DFT results

KSb2Se4 (P-1, triclinic) by HSE06 => calculated band gap 1.6 eV
SrAuCd (101) (Pnma, orthorhombic) by r²SCAN => surface energy 0.6 J/m2
CeNi4Zn (P-6m2, hexagonal) by r2SCAN+rVV10 => bulk modulus 151 GPa
TcCd11As24 (C222, orthorhombic) by r2SCANh => volume 25 Å³/atom
HgSnAs2 (I-42d), (101) surface by RPBE => surface energy 0.2 J/m2
Zr5Ge4 (P41212), (110) surface by r²SCAN => surface energy 1.6 J/m2
CaTcO3 (Pnma), (121) surface by r²SCAN => surface energy 1.6 J/m2
CoTcSb2O6 (C2/c, monoclinic) by r2SCAN+U => density 6.39 g/cm³, energy above competing phases 110 meV/atom
Hg2Ir2O7 (331) (Fd-3m, cubic) by r2SCAN+rVV10 => surface energy 1.5 J/m2
GaGeO2 (R-3m), (01-15) surface by r²SCAN => surface energy 0.7 J/m2
NiV2O6 (P-1, triclinic) by HSE06 => calculated band gap 3.1 eV
In2SbSe (210) (P4/mmm, tetragonal) by r²SCAN => work function 4.4 eV
La2Zr2N3 (C2/m, monoclinic) by r²SCAN => volume 18 Å³/atom
La3InTe6 (Cmc2_1, orthorhombic) by r²SCAN => bulk modulus 37 GPa
Pb16O15S (Cm, monoclinic) by HSE06+D3 => calculated band gap with spin-orbit coupling 2.33 eV, density 9.73 g/cm³, energy above competing phases 40 meV/atom
MgTiPt2 (P4/mmm, tetragonal) by r²SCAN => volume 15 Å³/atom